Computed values

- ZrCdZn2 (F-43m): PBEsol elastic constant C44 26.80 GPa, Drude plasma energy (mean over directions) 4.054 eV, resistivity times mean free path, ρλ (mean over directions) 17.54 10⁻¹⁶ Ω m², Poisson's ratio (Hill average) 0.409, longitudinal speed of sound in a polycrystal 3.983 km/s, transverse speed of sound in a polycrystal 1.563 km/s
- Nb2CrMn (Fm-3m): r2SCAN+rVV10 (remark: doubtful: it includes the strain energy of another functional's geometry) energy of formation 0.09 eV per atom